rhombohedral Pb2Hg3SSe4 (R3m)
functional: BEEF-vdW
remark: doubtful: the cells may differ in a second way, such as a distortion that only some of them made, so their differences needn't come from the stated change
volume per atom: 31.4 A^3/atom

CsVSe2 (C2/c), spins ferromagnetic
functional: DFT-PBEsol
volume per atom: 31.8 A^3/atom

Mg3Sc2Co2 (C2/m)
functional: DFT-PBEsol
mean bond length between the Sc site and its 15 nearest neighbours: 3.102 Å

trirutile MgBi2O6
functional: HSE12
calculated VBM–CBM gap: 1.42 eV
observed: optical gap = 1.61 eV (diffuse reflectance)

tetragonal Hf2FeIn (P4/mmm)
functional: DFT-r2SCAN
C33: 170.9 GPa
C44: 19.70 GPa
isotropic Poisson ratio (VRH): 0.355
polycrystalline longitudinal sound velocity: 3.890 km s⁻¹
v_t (polycrystal): 1.843 km s⁻¹
Debye temperature derived from elastic moduli: 233.6 K

orthorhombic Mg5BeNiSe8 (Immm)
functional: r²SCAN+rVV10
volume per atom: 20.1 A^3/atom

rhombohedral Zr4N3 (R3m), (0001) plane strained biaxially by -1.6%
functional: DFT-r2SCAN
out-of-plane strain normal to (0001): 0.987 %

orthorhombic La8Ga6AlTl (Fmm2)
functional: TM
calculated VBM–CBM gap: 0.00 eV